Q: What does r²SCAN give for L12 MgAg3 (Pm-3m)?
A: The G is 24.4 GPa, the Young modulus is 67.0 GPa, the ν is 0.37, the ρ is 8.27 g/cc, the bulk modulus (K) is 87.9 GPa and the universal anisotropic index is 3.9.

Task: estimate the r²SCAN result for KNa3TcO5 (C2/m, no. 12).
Answer: average Bader volume per K atom 18.9 Å^3, average Bader volume per Na atom 8.6 Å^3, average Bader volume per Tc atom 10.7 Å^3 and average Bader volume per O atom 17.7 Å^3

Q: What does HSE06 give for Ba2(O2)F2 (C2/m, no. 12)?
A: The theoretical smallest direct gap is 4.90 eV and the theoretical SOC-corrected band gap is 4.89 eV.

Q: What does r2SCAN+U shifted to the HSE06 gap give for Sr2Ni(SeO3)2Cl2 (P21/c, no. 14)?
A: The direct absorption onset at α = 1 μm⁻¹ is 5.25 eV, the theoretical absorption onset energy minus bandgap is 0.25 eV, the direct absorption onset at α = 10 μm⁻¹ is 6.16 eV, the direct absorption coefficient at 589 nm is 0.00 per μm and the ideal solar cell efficiency for a 0.5 μm thick absorber with direct absorption only is 0.0 %.

Q: What does r²SCAN give for Ba2TiNbS6 (R-3m, no. 166)?
A: The valence-band hole effective mass within the ab plane is 1.1 m₀ and the hole mass parallel to the c-axis is 6.4 m₀.

Task: estimate the r²SCAN result for Ti5WAl2 (I4/mmm, no. 139).
Answer: ħω_p 2.31 eV, Fermi velocity v_F (rms) 2.78 ×10⁵ m/s, electrical resistivity times electron MFP 27.7 ×10⁻¹⁶ Ω m², minimum plasma frequency 2.06 eV, ω_p,max 2.43 eV and resistivity–mean free path product along the best axis 26.7 ×10⁻¹⁶ Ω m²

Q: What does r²SCAN give for YNi2Zn (Pmma, no. 51)?
A: The G is 49.3 GPa, the Young modulus is 127 GPa, the ν is 0.29, the ρ is 7.09 g/cc, the bulk modulus (K) is 98.8 GPa and the universal anisotropic index is 1.1.

Task: estimate the r²SCAN result for Ba2Pt4AgSb3 (P-4m2, no. 115).
Answer: minimum Pt–Sb interatomic distance 2.65 Å, minimum Pt–Ag interatomic distance 2.72 Å and minimum Ba–Ag interatomic distance 3.53 Å